Computed values

1. barium calcium lanthanum silicide (Ba2CaLaSi2) in P-4m2, tetragonal: DFT-PBE magnetization M 0.00 μB/atom
2. Sr2P2O7 in C2/c: r2SCAN+rVV10 magnetization M 0.00 μB/atom
3. sodium calcium tantalum oxide (Na3Ca2TaO6) in Fddd, orthorhombic, (103) surface: r2SCAN+rVV10 ionization potential 4.46 eV
4. yttrium thiophosphate in C2/m, monoclinic, (001) surface: r2SCAN+rVV10 surface energy 0.12 J/m²
5. HfTe2 in P63mc: r2SCAN+rVV10 calculated band gap 0.00 eV
6. cesium hydroxide in Pnma, orthorhombic: DFT-HSE06 calculated minimum direct band gap 5.43 eV
7. intermetallic PdPtCu in P2/m, monoclinic: DFT-r2SCAN mass density 14.40 g/cc, energy relative to competing phases 4 meV per atom, cohesive energy of the solid 4.68 eV atom⁻¹, electronic DOS g(EF) 0.78 per eV per atom
8. intermetallic Ir2Ga3 in P-3m1, trigonal: DFT-r2SCAN mass density 12.53 g/cc, energy relative to competing phases 86 meV per atom, cohesive energy of the solid 4.97 eV atom⁻¹, electronic DOS g(EF) 0.55 per eV per atom